RPBE predicts that Bi_4 cluster on the clean NiAl(110) surface (unreacted with the surface) (remark: the same calculation in r2SCAN+rVV10 missed its lab check) has an energy of the heaped or upright form relative to the flat-lying form of 2.36 eV. PBE0-D3(BJ)/SMD//B3LYP-D4 gives the aqueous oxidation of the Si-Si bond of SiH2(SiH3)-SiH3 (a cluster model of silicon) by HO2⁻ (1 further explicit water, etchant at 1 mol/L, multistep oxidation) (remark: this method missed its lab check; the change with temperature is unreliable; with so few waters the barrier may be far off) a log10 of the pseudo-first-order Eyring rate constant per bond in s⁻¹ at 80 °C and 1 mol/L etchant of 7.0. ωB97M-V/SMD//B3LYP-D4 with no outer waters predicts that the monocation [Mn(C4H5O6)(H2O)4]⁺ in water solution (octahedral, sextet, ligand bound by 1 alcohol OH and 1 carboxyl O, protonated at alcohol O, carboxyl O and coordinated alcohol O; ligand, in any protonation state: L-tartrate) has a WBI(Mn–O_carboxyl) of 0.20, a WBO(Mn–OH, ligand alcohol) of 0.12, a minimum Mn–water Wiberg bond order of 0.15 and a max. WBI(Mn–OH2) of 0.16. rev-vdW-DF2//r2SCAN+rVV10 predicts that the etch step *InCl + Cl2(g) → *InCl-Cl + Cl (on 1 P), where Cl is shared with In (Cl2 splitting its Cl-Cl bond; once the site has reacted with 1 Cl2) on clean InP(110) (surface area of 1.47 nm² per cell) (remark: not checked against measurements; a barrierless path may exist; a higher saddle may lie on the way; a lower path may exist; the saddle covers only a later part of the step) has an activation barrier from the start of the path of 0.46 eV and a transition-state energy vs. reactants at infinite separation of -2.21 eV. DFT-PBEsol predicts that the surface step with line direction [010] on the (100) plane of Pt (space group Fm-3m) (no reconstruction, monolayer-high, from the (401) vicinal surface with 7.8 Å wide terraces) has a drop in ledge energy per repeat length on geometry optimization of 282 meV, an additional missing neighbours per period along the step compared with the terraces (within 3.32 Å) of 2, a repeat distance along the step of 3.92 Å and a height of the surface step of 1.96 Å. DFT-HSE06 predicts that a (V_O + 2F) defect near the interface of orthorhombic HfO2(100) on an amorphous SiO2 layer (located 0.7 Å inside the orthorhombic HfO2 layer from interface 1) (remark: one site in one model; not checked against measurements) has a binding energy (positive if bound) relative to 2 free F atoms (Fermi level at the CBM of orthorhombic HfO2) of 11.93 eV. DFT-r2SCAN predicts that an O atom (bonded to 2 Ga and 1 Zn; 2.66 Å from the defect) at an O vacancy holding one H (charge +1; as H on metal; the missing O was bonded to 1 In, 1 Ga and 1 Zn; nearest metals Ga at 1.9 Å, In at 2.1 Å, Zn at 2.2 Å, Ga at 3.5 Å and Zn at 3.6 Å) in amorphous In-Ga-Zn oxide (In:Ga:Zn = 1:4:1) (remark: not checked against measurements; a learned potential made the glass; without the cell's charged background, about 0.2 eV higher per unit of positive charge; with the core hole its sign may differ) has an initial-state oxygen 1s core-electron binding energy minus its mean value in the film without defects of 0.21 eV and an O 1s binding energy shift without final-state effects, relative to the same atom in the absence of the defect of 0.24 eV. RPBE//r2SCAN+rVV10 gives the reaction O-H* + Ti(OiPr)4 → O-Ti(OiPr)3* + iPrOH (first ligand exchange) on hydroxylated m-ZrO2(-111) surface bearing 2.3 terminal and 2.3 bridging OH plus 2.3 H2O per nm² (A = 1.33 nm² per surface cell) (remark: r2SCAN+rVV10 missed its lab check on barriers; the path ends above the lowest product, and the step's own rise may be far lower) an overall energy barrier including desorption (largest rise from any state to a later one) of 1.88 eV. HSE06 on r2SCAN+rVV10 geometries gives 6-layer MoS2 with the layer registry AbA/BcB/CaC/BcB/CaC/BcB (atomic planes listed from the bottom, A/B/C for anions and a/b/c for cations) (remark: not checked against measurements) a layer-resolved CBM weight (layer 5, numbered bottom to top) of 0.00 % and a layer-resolved CBM weight (layer 6, numbered bottom to top) of 0.00 %. a collision-limit estimate on PBE0-D3(BJ) gives the gas-phase reaction Hf(NHMe)(OMe)3 → Hf(OMe)3 + NHMe (remark: not checked against measurements) an upper bound on log10(k∞/s⁻¹) at 200 °C of -22.6, an upper bound on log10(k∞/s⁻¹) at 300 °C of -15.2 and an upper bound on log10(k∞/s⁻¹) at 400 °C of -10.0. DFT-HSE06 gives the silicon–titanium complex (Si_Hf–Ti_Hf) in monoclinic HfO2 (charge +1, spin 1/2, about C1 symmetry, nucleus: O with 1 Si at 1.77 Å and 2 Hf at 2.35 to 2.50 Å, with the most spin) (remark: a lower, rearranged state exists) a ¹⁷O hyperfine coupling (A_xx + A_yy + A_zz)/3 of -61.4 MHz, a uniaxial hyperfine constant b of the oxygen-17 nucleus (A∥ = a + 2b) of -78.3 MHz, an eQV_zz/h at the ¹⁷O nucleus of 7.70 MHz, an EFG asymmetry parameter η of 0.65, a site spin magnetisation (Voronoi-cell integration) of 0.482 electrons and a net s-electron spin within the atom's projector augmented-wave sphere of 0.011 electrons. ωB97M-V/SMD//B3LYP-D4 gives the aqueous cleavage of the Mo-O bond of MoO2(OH)-OMoO2OH (a cluster model of MoO3) by two HF (3 further explicit waters, etchant at 1 mol/L, its parts already together, a path on which the metal first binds the new group) (remark: this method missed its lab check; includes the metal's uptake of water; the metal may hold too few waters; forms with a further bridge, which can be much lower, were left out) a Gibbs free energy of the reactant complex relative to the separated reactants at 25 °C of 8.5 kJ mol⁻¹, a relative Gibbs energy of TS1 (Mo-F formation, 25 °C, separated reactants taken as zero) of 18.1 kJ mol⁻¹, a Gibbs free energy at 25 °C of intermediate Int1 (after the metal binds a new ligand other than water, before bond cleavage) referenced to the infinitely separated reactants of -14.5 kJ mol⁻¹ and a Gibbs free energy of TS3 (Mo-O bond cleavage) relative to the separated reactants at 25 °C of -1.4 kJ mol⁻¹.